First-principles data

Q: What does GGA-PBEsol give for a sheet of NbS2H?
A: The electron affinity is 4.29 eV.

Task: estimate the r²SCAN result for Ge substituting for As in InAsS4 (space group I-4) (1 in 5).
Answer: substitution energy 0.19 eV

Q: What does HSE06 give for LuAgSn (space group P6₃mc, No. 186)?
A: The density of states within about 0.2 eV of the Fermi level is 0.113 states/eV per atom.

Q: What does r²SCAN give for a neutral tungsten vacancy (site 1 of 2) in W₂Ru₅Co (space group Amm2, No. 38) (32-atom supercell)?
A: The mean outward shift of the defect site's first shell of neighbours is -0.034 Å and the largest shift of a host atom is 0.092 Å.

Q: What does rVV10 give for a 2D sheet of TaS₅ (space group P2₁/m, No. 11) (2L)?
A: The cleavage energy is 0.35 J/m².

Q: What does r²SCAN+rVV10 give for Cu substituting for Rh (site 1 of 2) in Ca2Rh4NiB4 (space group Fmmm) (1 in 12)?
A: The density of states within about 0.4 eV of the Fermi level is 0.208 states/eV per atom.

Task: estimate the optB88-vdW result for an iodine-on-chlorine substitution in Sr₂HFCl₂ (space group P4̄m2, No. 115) (1/16 substitution).
Answer: theoretical widest gap near the Fermi level 4.556 eV and theoretical gap between filled and empty levels 4.556 eV

Task: estimate the r²SCAN result for Pd substituting for Ag in LaY4Ag (space group P4/mmm) (1 in 4).
Answer: lattice constant a 3.665 Å, lattice constant c 13.65 Å, mean distance from the doped site to its 8 nearest neighbours 3.070 Å and change in volume per atom -1.241 %

Q: What does GGA-PBEsol give for IrMoO₅ (space group Amm2, No. 38) (remark: doubtful: the average over energy may be far from the value at the Fermi level itself, and can even change the other way)?
A: The density of states within about 0.4 eV of the Fermi level is 0.359 states/eV per atom.

Q: What does LDA give for neutral magnesium on the indium site (next to 1 Al, 4 In and 7 Mg) in Mg₅In₆Al (space group Immm, No. 71) (36-atom supercell)?
A: The density of states within about 0.4 eV of the Fermi level is 0.397 states/eV per atom.

Task: estimate the LDA result for the (001) face of YAu₃Ga₂ (space group C2/m, No. 12) (film thickness 12.7 Å) (remark: doubtful: it includes the strain energy of another functional's geometry).
Answer: surface energy 1.45 J/m²

Q: What does GGA-PBEsol give for the (110) face of IrSbAs (space group P2₁/c, No. 14) (film thickness 8.5 Å)?
A: The surface energy is 1.73 J/m².

Q: What does r²SCAN give for a nickel-on-gallium substitution in D03 Fe₃Ga (Ni doping level: 12.5%)?
A: The density of states within about 0.4 eV of the Fermi level is 0.740 states/eV per atom, the spin polarisation near the Fermi level is -55.83 %, the net spin moment of the cell is 63.77 μB and the largest spin moment on one atom is 2.864 μB.

Task: estimate the PBEsol+DMFT result for Fe6Si (space group R-3m).
Answer: largest lasting moment of a d shell in the paramagnet 2.192 μB and largest instantaneous moment of a d shell 2.533 μB

Task: estimate the LDA result for the (100) face of Sc₄Ga₂O (space group I4/mmm, No. 139) (film thickness 6.3 Å) (remark: doubtful: it includes the strain energy of another functional's geometry).
Answer: surface energy 1.52 J/m²

Task: estimate the GGA-PBEsol result for a molybdenum-on-tungsten substitution in barium manganese tungstate (Ba₂MnWO₆) (space group I4/mmm, No. 139) (1/4 substitution) (remark: not the ground state).
Answer: substitution energy 0.88 eV